Simulation summary

With HSE06 (VASP, on relaxed structures, arrangements: 3), we obtain for Te hopping along O-Si⁴⁺-AlH(for O) at a Si(001)/SiO2 interface, model B (around 30: Si-O-Si 153° and 157°) a hop reaction energy (E$_{FS}$ − E$_{IS}$) of -2.13 eV.